compound, symmetry, case, theory, remark, result
BaBi2HfO6, R3, -, GGA-PBEsol, doubtful: the cell is unstable against strain in DFT, Voigt–Reuss–Hill shear modulus 12.53 GPa; VRH-averaged elastic modulus E 36.09 GPa; C11 150.9 GPa; C12 137.6 GPa; C13 70.84 GPa; C33 102.5 GPa
Ba2FePtO6, Fm-3m, -, OFR2, -, calculated bandgap energy 0.00 eV
Cs6OS2, P-3m1, at 0.5 GPa, WC, -, calculated bandgap energy 2.39 eV
CS14, R-3m, at 0.5 GPa, optB88-vdW, -, hole eff. mass (directional harmonic avg.) 3.219 m_e
Na2AlNiO4, P2/m, at 6 GPa, r2SCAN0, not the ground state, net spin moment 0.00 μB per atom
La4Co2ZnCd2, Pm, "(001) biaxial strain, ε = -1.5%", WC, -, density of states within about 0.2 eV of the Fermi energy 0.869 states/eV per atom
MnNi6, C2/m, -, r²SCAN, doubtful: it includes the strain energy of another functional's geometry, heat of formation -0.05 eV atom⁻¹
LuPtC2, P4/nmm, -, GGA-PBEsol, -, heat of formation -0.10 eV atom⁻¹